DFT-r2SCAN gives Sc3RhInAl2Ge2 (Amm2) an electronic density of states at the Fermi level N(E_F) of 0.33 per eV per atom.
DFT-r2SCAN predicts that La4AuAl (P21/m) has an electronic density of states at the Fermi level N(E_F) of 1.02 per eV per atom.
DFT-r2SCAN predicts that MoRhPd4 (P2/m) has an electronic density of states at the Fermi level N(E_F) of 0.89 per eV per atom.
DFT-r2SCAN gives Sc4RhIr3 (I4/mmm) an electronic density of states at the Fermi level N(E_F) of 0.24 per eV per atom.
DFT-r2SCAN predicts that Sc3Zn3Ga2 (Cmcm) has an electronic density of states at the Fermi level N(E_F) of 0.57 per eV per atom.
DFT-r2SCAN gives LaRh4Cu (P-6m2) an electronic density of states at the Fermi level N(E_F) of 0.85 per eV per atom.
DFT-r2SCAN gives eta-carbide W3Mn3C an electronic density of states at the Fermi level N(E_F) of 0.41 per eV per atom.
DFT-r2SCAN gives Ba2InIrO6 (Fm-3m) an electronic density of states at the Fermi level N(E_F) of 0.41 per eV per atom.